According to DFT-r2SCAN, Hf4Au3AlN2 [P-3m1] has a density of 13.87 g/cm³, an energy above competing phases of 158 meV/atom, a cohesive energy of 5.86 eV/atom and a states at Fermi level of 0.42 per eV per atom.
At the HSEsol level, S4O11 [P1] shows an energy of formation of -1.1 eV per atom.
At the DFT-r2SCAN level, Ca4Ru6O19 [I23] shows an energy of formation of -1.7 eV per atom.
According to DFT-r2SCAN, Ba24LaO25 [I4/m] has a shear modulus of 37 GPa and a Young's modulus of 95 GPa.
At the DFT-r2SCAN level, Cu2Cd5InS8 [P-42m] shows an energy of formation of -0.7 eV per atom.
According to DFT-r2SCAN, YCo2Al [Pmma] (remark: the magnetic order is undecided) has a largest atomic moment of 1.89 μB, a magnetisation of 0.56 T, a size of the spin polarisation at Fermi level of 30 % and a lead of parallel spins over the best other order of 1 meV per magnetic atom.
According to DFT-r2SCAN, Mn4Ni7Si6 [Im-3m] has a bulk modulus of 152 GPa.
At the r2SCAN+U level, Y8WMo7O24 [P1] shows a density of 6.55 g/cm³ and an energy above competing phases of 30 meV/atom.
At the DFT-r2SCAN level, W2MoGeSi5 [I4mm] shows an energy of formation of -0.3 eV per atom.
According to DFT-r2SCAN, Na3H5Se4O16 [P-1] has an electronic permittivity by r2SCAN of 2.42.
According to DFT-r2SCAN, neutral V_O in InPaO4 [C2/c] (in the oxygen-rich limit) has a defect formation energy of 4.5 eV.
At the DFT-HSE06 level, Ca5Ag4Mg5F24 [P21/c] shows a calculated least direct gap of 4.43 eV.
At the DFT-HSE06 level, Ta2O5 [I-4] shows a net moment of 0.0 μB per atom.
According to r2SCAN+rVV10, Mg4CrZn5Sn6As16 [P-4] has a shear modulus of 17 GPa and a Young's modulus of 47 GPa.
According to r2SCAN+rVV10, Mg3Al2As4 [P-3m1] has a net moment of 0.0 μB per atom.
At the DFT-r2SCAN level, TiAl2 [I41/amd] shows a density of 3.59 g/cm³, an energy above competing phases of -20 meV/atom, a cohesive energy of 4.43 eV/atom and a states at Fermi level of 0.33 per eV per atom. As measured, TiAl2 (I41/amd) has a density of 3.512 g/cm³ (X-ray density).
At the r2SCAN+U level, the (011) facet of K3MoO5 [I4/mcm] (on: anion) shows an adsorption energy of H on an anion of -2.83 eV.
According to DFT-HSE06, HfO2 [Pca21] has a calculated least direct gap of 6.33 eV. Experiment gives HfO2 (phase not stated) a smallest direct gap of 5.9 eV.
At the DFT-r2SCAN level, YbSnCl4 [P2/m] shows an energy of formation of -1.8 eV per atom.
According to DFT-r2SCAN, the (311) facet of Ag2CdO4 [Fd-3m] (remark: perhaps lowered by a distortion) has a surface energy of 0.6 J/m².
According to DFT-r2SCAN, Hf2Ta3Si4 [Pnma] has a volume of 16 Å³ per atom.
At the DFT-r2SCAN level, the (001) facet of Nb6AgBi [P4/nmm] (remark: on (001), O nearest to Bi, H to Nb) shows a barrier to splitting adsorbed H2O in r2SCAN of 2.47 eV, a barrier to splitting gaseous H2O in r2SCAN of 2.35 eV and a transition-state energy for splitting H2O in r2SCAN of 2.35 eV.
At the r2SCAN+rVV10 level, Ti4WO11 [P21/m] shows a volume of 12 Å³ per atom.
According to DFT-HSE06, CaSiN2 [Pca21] has a calculated least direct gap of 4.29 eV, a density of 3.27 g/cm³ and an energy above competing phases of -63 meV/atom. Experiment gives CaSiN2 (orthorhombic, Pbca) an optical gap of 4.16 eV (powder, diffuse reflection spectrum).